First-principles data

At the r²SCAN level, In2KCSb (P4mm) (remark: doubtful) shows a density of states within about 0.2 eV of the Fermi level of 0.269 states/eV per atom.

According to GGA-PBEsol, a sheet of NbW3Se8 (remark: doubtful: the average over energy may be far from the value at the Fermi level itself, and can even change the other way) has a density of states within about 0.2 eV of the Fermi level of 0.438 states/eV per atom.

At the GGA-PBEsol level, TiWSi2 (Pmc2_1) (uniaxial [010] strain of -1.5%) shows a density of states within about 0.2 eV of the Fermi level of 0.701 states/eV per atom, an energy relative to the unstrained cell of 3.905 meV/atom and a uniaxial stress, positive in tension of -5.848 GPa.

At the GGA-PBE level, A15 OsMo3 (-2.4% isotropic strain within the (001) plane) shows a density of states within about 0.2 eV of the Fermi level of 0.965 states/eV per atom.